Simulation summary

Q: What does Boltzmann equation in r²SCAN give for CaGeN (No. 129)?
A: The r2SCAN BTE coherent share of κ_lat at room temperature is 2.52 % and the mean fractional phonon linewidth at room temperature from r²SCAN Boltzmann transport calculations is 1.73 %.

Task: estimate the Boltzmann equation in r²SCAN result for AlS₆Y₃ (No. 36).
Answer: r2SCAN BTE coherent share of κ_lat at room temperature 7.18 %, κph anisotropy ratio (max/min, 300 K, r2SCAN-BTE) 1.54, lattice thermal conductivity along the least conductive direction at room temperature (r2SCAN) 2.54 W/m·K, mean fractional phonon linewidth at room temperature from r²SCAN Boltzmann transport calculations 1.49 % and average lattice thermal conductivity at room temperature from the Boltzmann transport equation with r2SCAN 3.39 W/m·K

Q: What does Boltzmann equation in r²SCAN give for Be₂CuGaS₄ (No. 121)?
A: The r2SCAN BTE coherent share of κ_lat at room temperature is 0.74 %, the κph anisotropy ratio (max/min, 300 K, r2SCAN-BTE) is 1.21, the lowest directional κL at room temperature (r2SCAN, phonon BTE) is 17.55 W/m·K, the mean fractional phonon linewidth at room temperature from r²SCAN Boltzmann transport calculations is 0.78 % and the r2SCAN direction-averaged lattice thermal conductivity κL at room temperature is 20.0 W/m·K.

Q: What does Boltzmann equation in r²SCAN+rVV10 give for InAsS4 (I-4)?
A: The r2SCAN BTE coherent share of κ_lat at room temperature is 2.01 %, the κph anisotropy ratio (max/min, 300 K, r2SCAN-BTE) is 1.54, the lowest directional κL at room temperature (r2SCAN, phonon BTE) is 2.19 W/m·K, the mean fractional phonon linewidth at room temperature from r²SCAN Boltzmann transport calculations is 1.25 %, the average lattice thermal conductivity at room temperature from the Boltzmann transport equation with r2SCAN is 2.58 W/m·K and the r²SCAN+rVV10 κl,avg at room temperature and grain size d = 20 nm is 1.04 W/m·K.

Q: What does Boltzmann equation in r²SCAN+rVV10 give for GeSi3Te4 (R3m)?
A: The r2SCAN BTE coherent share of κ_lat at room temperature is 4.43 % and the mean phonon Γ/ω (r2SCAN+vdW, 300 K) is 1.7 %.

When O4VY (I41/amd) is measured, the thermal conductivity is 7 W/(m K) (single crystal, along a, undoped, approximate literature average).
Q: What does Boltzmann equation in r²SCAN give for zircon-type O₄VY?
A: The r2SCAN BTE coherent share of κ_lat at room temperature is 5.00 %, the κph anisotropy ratio (max/min, 300 K, r2SCAN-BTE) is 1.41, the lowest directional κL at room temperature (r2SCAN, phonon BTE) is 8.04 W/m·K, the mean fractional phonon linewidth at room temperature from r²SCAN Boltzmann transport calculations is 1.90 % and the r2SCAN direction-averaged lattice thermal conductivity κL at room temperature is 9.13 W/m·K.

Q: What does Boltzmann equation in r²SCAN give for AlCoFeTi (No. 216)?
A: The r2SCAN BTE coherent share of κ_lat at room temperature is 0.18 %, the κph anisotropy ratio (max/min, 300 K, r2SCAN-BTE) is 1.00, the lowest directional κL at room temperature (r2SCAN, phonon BTE) is 71.99 W/m·K, the r2SCAN average phonon linewidth-to-frequency ratio at room temperature is 0.2 % and the r2SCAN direction-averaged lattice thermal conductivity κL at room temperature is 71.99 W/m·K.

Task: estimate the Boltzmann equation in r²SCAN result for BaGe2O5 (Cmce).
Answer: r2SCAN BTE coherent share of κ_lat at room temperature 6.62 %, κph anisotropy ratio (max/min, 300 K, r2SCAN-BTE) 2.70, lowest directional κL at room temperature (r2SCAN, phonon BTE) 2.49 W/m·K, mean fractional phonon linewidth at room temperature from r²SCAN Boltzmann transport calculations 1.72 % and average lattice thermal conductivity at room temperature from the Boltzmann transport equation with r2SCAN 4.81 W/m·K

Q: What does Boltzmann equation in r²SCAN+rVV10 give for ordered Cd₀.₅Zn₀.₅Te₀.₅Se₀.₅ (No. 160)?
A: The r2SCAN BTE coherent share of κ_lat at room temperature is 1.07 %, the κph anisotropy ratio (max/min, 300 K, r2SCAN-BTE) is 1.12, the lowest directional κL at room temperature (r2SCAN, phonon BTE) is 6.23 W/m·K, the mean fractional phonon linewidth at room temperature from r²SCAN Boltzmann transport calculations is 1.88 % and the average lattice thermal conductivity at room temperature from the Boltzmann transport equation with r2SCAN is 6.72 W/m·K.

Q: What does Boltzmann equation in r²SCAN give for MgTa2O6 (P42/mnm)?
A: The r2SCAN BTE coherent share of κ_lat at room temperature is 8.04 %, the mean fractional phonon linewidth at room temperature from r²SCAN Boltzmann transport calculations is 3.06 % and the r2SCAN direction-averaged lattice thermal conductivity κL at room temperature is 6.78 W/m·K.

Task: estimate the Boltzmann equation in r²SCAN result for La3Cu3Bi4 (I-43d).
Answer: r2SCAN BTE coherent share of κ_lat at room temperature 9.40 %, κph anisotropy ratio (max/min, 300 K, r2SCAN-BTE) 1.00, lowest directional κL at room temperature (r2SCAN, phonon BTE) 2.36 W/m·K, mean fractional phonon linewidth at room temperature from r²SCAN Boltzmann transport calculations 1.09 % and average lattice thermal conductivity at room temperature from the Boltzmann transport equation with r2SCAN 2.36 W/m·K

Q: What does Boltzmann equation in r²SCAN give for BaMn₂P₂ (No. 139)?
A: The r2SCAN BTE coherent share of κ_lat at room temperature is 1.12 % and the mean fractional phonon linewidth at room temperature from r²SCAN Boltzmann transport calculations is 0.98 %.

Task: estimate the Boltzmann equation in r²SCAN+rVV10 result for AgInMgTe₃ (No. 8).
Answer: r2SCAN BTE coherent share of κ_lat at room temperature 3.23 %, κph anisotropy ratio (max/min, 300 K, r2SCAN-BTE) 1.31, lowest directional κL at room temperature (r2SCAN, phonon BTE) 1.56 W/m·K, mean fractional phonon linewidth at room temperature from r²SCAN Boltzmann transport calculations 3.07 % and average lattice thermal conductivity at room temperature (r2SCAN+rVV10) 1.77 W/m·K

In experiments on GaP (zincblende, F-43m), the thermal conductivity is 0.8 W/(cm K) (300 K).
Task: estimate the Boltzmann equation in r²SCAN result for hexagonal GaP.
Answer: r2SCAN BTE coherent share of κ_lat at room temperature 0.04 %, κph anisotropy ratio (max/min, 300 K, r2SCAN-BTE) 1.07, lowest directional κL at room temperature (r2SCAN, phonon BTE) 104.05 W/m·K, mean fractional phonon linewidth at room temperature from r²SCAN Boltzmann transport calculations 0.58 % and r2SCAN direction-averaged lattice thermal conductivity κL at room temperature 109.0 W/m·K

Q: What does Boltzmann equation in r²SCAN give for Al₃Cs₂F₁₂Li (No. 166)?
A: The r2SCAN BTE coherent share of κ_lat at room temperature is 25.68 %, the κph anisotropy ratio (max/min, 300 K, r2SCAN-BTE) is 2.40, the lowest directional κL at room temperature (r2SCAN, phonon BTE) is 1.00 W/m·K, the mean fractional phonon linewidth at room temperature from r²SCAN Boltzmann transport calculations is 3.53 % and the r2SCAN direction-averaged lattice thermal conductivity κL at room temperature is 1.92 W/m·K.

Task: estimate the Boltzmann equation in r²SCAN result for Mg2GeSiN4 (Pmn21).
Answer: r2SCAN BTE coherent share of κ_lat at room temperature 0.37 %, κph anisotropy ratio (max/min, 300 K, r2SCAN-BTE) 1.67, lowest directional κL at room temperature (r2SCAN, phonon BTE) 44.98 W/m·K, mean fractional phonon linewidth at room temperature from r²SCAN Boltzmann transport calculations 0.41 % and r2SCAN direction-averaged lattice thermal conductivity κL at room temperature 63.5 W/m·K

Q: What does Boltzmann equation in r²SCAN give for O₆Rh₂U (No. 136)?
A: The r2SCAN BTE coherent share of κ_lat at room temperature is 1.43 %, the r2SCAN anisotropy ratio (max/min) of the lattice thermal conductivity κL at room temperature is 1.12, the lattice thermal conductivity along the least conductive direction at room temperature (r2SCAN) is 21.04 W/m·K, the r2SCAN average phonon linewidth-to-frequency ratio at room temperature is 0.7 % and the average lattice thermal conductivity at room temperature from the Boltzmann transport equation with r2SCAN is 21.86 W/m·K.

Task: estimate the Boltzmann equation in r²SCAN+rVV10 result for orthorhombic GeMgN₂ (No. 33).
Answer: r2SCAN BTE coherent share of κ_lat at room temperature 0.40 %, κph anisotropy ratio (max/min, 300 K, r2SCAN-BTE) 1.09, lowest directional κL at room temperature (r2SCAN, phonon BTE) 63.21 W/m·K, mean fractional phonon linewidth at room temperature from r²SCAN Boltzmann transport calculations 0.40 % and average lattice thermal conductivity at room temperature from the Boltzmann transport equation with r2SCAN 66.33 W/m·K

Q: What does Boltzmann equation in r²SCAN give for Hf₃ORh (No. 63)?
A: The r2SCAN BTE coherent share of κ_lat at room temperature is 4.44 % and the mean fractional phonon linewidth at room temperature from r²SCAN Boltzmann transport calculations is 2.24 %.

Task: estimate the Boltzmann equation in r²SCAN+rVV10 result for MgHgSn2As4 (I-4).
Answer: r2SCAN BTE coherent share of κ_lat at room temperature 2.89 %, lattice thermal conductivity anisotropy κ_max/κ_min at room temperature (dispersion-corrected r2SCAN) 1.19, smallest principal value of the lattice thermal conductivity tensor at room temperature from r²SCAN with van der Waals interactions 2.10 W/m·K, mean phonon Γ/ω (r2SCAN+vdW, 300 K) 1.9 % and average lattice thermal conductivity at room temperature from the Boltzmann transport equation with r2SCAN 2.37 W/m·K

Task: estimate the Boltzmann equation in r²SCAN result for enargite-type Cu₃PS₄.
Answer: r2SCAN BTE coherent share of κ_lat at room temperature 3.37 %, κph anisotropy ratio (max/min, 300 K, r2SCAN-BTE) 1.42, lowest directional κL at room temperature (r2SCAN, phonon BTE) 4.22 W/m·K, mean fractional phonon linewidth at room temperature from r²SCAN Boltzmann transport calculations 3.08 % and r2SCAN direction-averaged lattice thermal conductivity κL at room temperature 4.86 W/m·K

Task: estimate the Boltzmann equation in r²SCAN result for OPYZn (No. 166).
Answer: r2SCAN BTE coherent share of κ_lat at room temperature 2.00 %, κph anisotropy ratio (max/min, 300 K, r2SCAN-BTE) 1.62, lowest directional κL at room temperature (r2SCAN, phonon BTE) 6.06 W/m·K, mean fractional phonon linewidth at room temperature from r²SCAN Boltzmann transport calculations 2.00 % and r2SCAN direction-averaged lattice thermal conductivity κL at room temperature 8.6 W/m·K

Q: What does Boltzmann equation in r²SCAN give for Ba₃O₅Si (No. 140)?
A: The r2SCAN BTE coherent share of κ_lat at room temperature is 29.00 %, the κph anisotropy ratio (max/min, 300 K, r2SCAN-BTE) is 1.08, the lowest directional κL at room temperature (r2SCAN, phonon BTE) is 1.30 W/m·K, the r2SCAN average phonon linewidth-to-frequency ratio at room temperature is 6.1 % and the average lattice thermal conductivity at room temperature from the Boltzmann transport equation with r2SCAN is 1.37 W/m·K.

Q: What does Boltzmann equation in r²SCAN give for ilmenite-type GeO₃Zn (No. 148)?
A: The r2SCAN BTE coherent share of κ_lat at room temperature is 3.85 %, the lattice thermal conductivity anisotropy κ_max/κ_min at room temperature (dispersion-corrected r2SCAN) is 1.5, the smallest principal value of the lattice thermal conductivity tensor at room temperature from r²SCAN with van der Waals interactions is 7.13 W/m·K, the mean phonon Γ/ω (r2SCAN+vdW, 300 K) is 1.8 % and the mean phonon thermal conductivity κph at room temperature from r2SCAN (van der Waals interactions included for layered and chain compounds) is 9.52 W/m·K.

Q: What does Boltzmann equation in r²SCAN give for chalcopyrite GeMgP₂?
A: The r2SCAN BTE coherent share of κ_lat at room temperature is 0.93 %, the κph anisotropy ratio (max/min, 300 K, r2SCAN-BTE) is 1.15, the lowest directional κL at room temperature (r2SCAN, phonon BTE) is 22.57 W/m·K, the mean fractional phonon linewidth at room temperature from r²SCAN Boltzmann transport calculations is 0.67 % and the r2SCAN direction-averaged lattice thermal conductivity κL at room temperature is 23.66 W/m·K.

Q: What does Boltzmann equation in r²SCAN give for Bi₂Ca₃Ge₃O₁₂ (No. 230)?
A: The r2SCAN BTE coherent share of κ_lat at room temperature is 52.72 %, the κph anisotropy ratio (max/min, 300 K, r2SCAN-BTE) is 1.00, the lowest directional κL at room temperature (r2SCAN, phonon BTE) is 1.59 W/m·K, the r2SCAN average phonon linewidth-to-frequency ratio at room temperature is 4.6 % and the average lattice thermal conductivity at room temperature from the Boltzmann transport equation with r2SCAN is 1.59 W/m·K.

Q: What does Boltzmann equation in r²SCAN give for ordered Cd₀.₇₅Zn₀.₂₅S (No. 215)?
A: The r2SCAN BTE coherent share of κ_lat at room temperature is 1.36 %, the κph anisotropy ratio (max/min, 300 K, r2SCAN-BTE) is 1.00, the lattice thermal conductivity along the least conductive direction at room temperature (r2SCAN) is 10.6 W/m·K, the mean fractional phonon linewidth at room temperature from r²SCAN Boltzmann transport calculations is 0.80 % and the average lattice thermal conductivity at room temperature from the Boltzmann transport equation with r2SCAN is 10.59 W/m·K.

Task: estimate the Boltzmann equation in r²SCAN result for LiGe2VO6 (P21/c).
Answer: r2SCAN BTE coherent share of κ_lat at room temperature 17.00 % and mean fractional phonon linewidth at room temperature from r²SCAN Boltzmann transport calculations 3.20 %

Task: estimate the Boltzmann equation in r²SCAN+rVV10 result for CsSnSe3 (P-1).
Answer: r2SCAN BTE coherent share of κ_lat at room temperature 15.21 %, κph anisotropy ratio (max/min, 300 K, r2SCAN-BTE) 3.38, lowest directional κL at room temperature (r2SCAN, phonon BTE) 0.34 W/m·K, mean fractional phonon linewidth at room temperature from r²SCAN Boltzmann transport calculations 3.85 % and average lattice thermal conductivity at room temperature from the Boltzmann transport equation with r2SCAN 0.74 W/m·K

Task: estimate the Boltzmann equation in r²SCAN result for Cu₂GeS₃SeZn (No. 8).
Answer: r2SCAN BTE coherent share of κ_lat at room temperature 1.70 %, r2SCAN anisotropy ratio (max/min) of the lattice thermal conductivity κL at room temperature 1.21, lattice thermal conductivity along the least conductive direction at room temperature (r2SCAN) 6.93 W/m·K, r2SCAN average phonon linewidth-to-frequency ratio at room temperature 2.5 % and average lattice thermal conductivity at room temperature from the Boltzmann transport equation with r2SCAN 7.43 W/m·K

Task: estimate the Boltzmann equation in r²SCAN result for Al₆O₁₂W (No. 148).
Answer: r2SCAN BTE coherent share of κ_lat at room temperature 15.99 %, κph anisotropy ratio (max/min, 300 K, r2SCAN-BTE) 1.19, lowest directional κL at room temperature (r2SCAN, phonon BTE) 6.03 W/m·K, mean fractional phonon linewidth at room temperature from r²SCAN Boltzmann transport calculations 2.32 % and r2SCAN direction-averaged lattice thermal conductivity κL at room temperature 6.41 W/m·K

Task: estimate the Boltzmann equation in r²SCAN+rVV10 result for Cu2CdSiSe4 (Pc).
Answer: r2SCAN BTE coherent share of κ_lat at room temperature 5.52 %, lattice thermal conductivity anisotropy κ_max/κ_min at room temperature (dispersion-corrected r2SCAN) 1.15, smallest principal value of the lattice thermal conductivity tensor at room temperature from r²SCAN with van der Waals interactions 2.30 W/m·K, mean phonon Γ/ω (r2SCAN+vdW, 300 K) 3.2 % and average lattice thermal conductivity at room temperature from the Boltzmann transport equation with r2SCAN 2.44 W/m·K